Computed values

- hydroxylated monoclinic HfO2(-111), with 2.3 terminal OH and 2.3 bridging OH per nm², after 3.1 exchanges per nm² of OH for Cl, one impact of a neutral 50 eV Ar atom, incident along the normal, aimed at a point 0.1 Å from the highest Hf atom, on a line that passes 1.87 Å from O at the top and 0.10 Å from Hf 1.0 Å below the top, slab at 0 K: PBEsol on r2SCAN geometries (remark: not checked against measurements; the pseudopotentials make the closest collision's repulsion too high; one trajectory, not a mean; too near zero to tell its sign) lasting energy change (of the relaxed slab and whatever left it, at rest, over the untouched slab and the free projectile) 0.13 eV
- α-cristobalite SiO2(101) with 4.9 single silanols per nm², reaction Ge-O-H* + SiCl4 → Ge-O-SiCl3* + HCl (next cycle's ligand exchange; following O-H* + GeCl4 → O-GeCl3* + HCl and then O-GeCl3* + H2O → O-GeCl2(OH)* + HCl and then O-GeCl2(OH)* + H2O → O-GeCl(OH)2* + HCl and then O-GeCl(OH)2* + H2O → O-Ge(OH)3* + HCl; the grafted Ge is bonded to one O of the surface), 1.63 nm² cell: rev-vdW-DF2//r2SCAN+rVV10 (remark: not checked against measurements) adsorption energy before reaction (negative if bound) -0.42 eV, reaction energy (from the separated reactants to the separated products) -0.36 eV, reaction energy (from the separated reactants to the separated products, at the best site found) -0.48 eV, reaction energy (from the separated reactants to the adsorbed products, before desorption) -0.65 eV, desorption energy of the gaseous product 0.28 eV